First-principles data

Within r²SCAN, an O atom (neighbours Ga at 1.83 Å (which has 4 O), Ga at 1.96 Å (4 O), Ga at 2.00 Å (5 O); 2.84 Å from the defect) at an O vacancy (charge +1; the missing O was bonded to 1 In and 2 Ga; nearest metals Ga at 1.9 Å, In at 2.6 Å, Ga at 2.8 Å, In at 3.2 Å and Ga at 3.5 Å) in amorphous In-Ga-Zn oxide (In:Ga:Zn = 2:3:1) (remark: not checked against measurements; a learned potential made the glass; it may ionize in a larger cell; this form is never the stable one in HSE06) is found to have an oxygen-17 isotropic hyperfine coupling (HFC) of -82.0 MHz, a smallest-magnitude principal component of the oxygen-17 hyperfine interaction of -75.0 MHz, a principal value of A(¹⁷O) with the second-largest magnitude of -75.0 MHz and a ¹⁷O hyperfine coupling Azz (largest-magnitude principal value) of -96.0 MHz. An O atom (neighbours Ga at 1.85 Å (which has 4 O), Zn at 1.90 Å (5 O), Zn at 1.92 Å (3 O); 2.61 Å from the defect) at an O vacancy holding two H (charge +1; as two H on metals; the missing O was bonded to 1 Ga and 2 Zn; nearest metals Zn at 1.8 Å, Ga at 2.2 Å, Zn at 2.5 Å, Zn at 3.3 Å and Ga at 3.7 Å) in amorphous InGaZnO4 of low density (5.53 g/cm³) was studied in LAK on r2SCAN geometries (remark: a learned potential made the glass; the structure isn't a minimum in HSE06; this form is never the stable one in HSE06), where its oxygen-17 isotropic hyperfine coupling (HFC) equals -28.1 MHz, its smallest-magnitude principal component of the oxygen-17 hyperfine interaction equals -5.6 MHz, its principal value of A(¹⁷O) with the second-largest magnitude equals -5.7 MHz and its ¹⁷O hyperfine coupling Azz (largest-magnitude principal value) equals -73.0 MHz. Within HSE06 on r2SCAN geometries, an O atom (neighbours Ga at 1.82 Å (which has 4 O), Zn at 1.89 Å (4 O), Zn at 1.90 Å (4 O); 2.8 Å from the defect) at an O vacancy (charge +1; the missing O was bonded to 2 Ga and 2 Zn; nearest metals Zn at 1.6 Å, Ga at 1.8 Å, Ga at 2.3 Å, Zn at 2.4 Å and Ga at 3.4 Å) in amorphous In-Ga-Zn oxide (In:Ga:Zn = 1:3:2) (remark: not checked against measurements; a learned potential made the glass; this form is never the stable one in HSE06) is found to have an oxygen-17 isotropic hyperfine coupling (HFC) of -39.2 MHz, a smallest-magnitude principal component of the oxygen-17 hyperfine interaction of -28.1 MHz, a principal value of A(¹⁷O) with the second-largest magnitude of -28.3 MHz and a ¹⁷O hyperfine coupling Azz (largest-magnitude principal value) of -61.4 MHz. An O atom (neighbours Zn at 1.94 Å (which has 3 O), Zn at 1.97 Å (4 O), Zn at 2.05 Å (4 O), Zn at 2.14 Å (4 O); 2.52 Å from the defect) at interstitial H (charge 0; as H on metal; nearest metals Zn at 1.7 Å, Zn at 1.7 Å, Zn at 2.4 Å, Ga at 3.0 Å and Ga at 3.3 Å) in amorphous Ga-Zn mixed oxide with a molar Ga-to-Zn ratio of 1:5 was studied in HSE06 on r2SCAN geometries (remark: a learned potential made the glass; this form is never the stable one in HSE06), where its oxygen-17 isotropic hyperfine coupling (HFC) equals -33.5 MHz, its smallest-magnitude principal component of the oxygen-17 hyperfine interaction equals -2.4 MHz, its principal value of A(¹⁷O) with the second-largest magnitude equals -3.0 MHz and its ¹⁷O hyperfine coupling Azz (largest-magnitude principal value) equals -94.9 MHz.